DFT results

## dissociative attachment process e + V(O)H2 → H + V(O)H⁻ in the gas phase
B2GP-PLYP-D3(BJ)//ωB97X-D3(BJ) results
remark: not checked against measurements
thermodynamic threshold energy at 0 K: 1.35 eV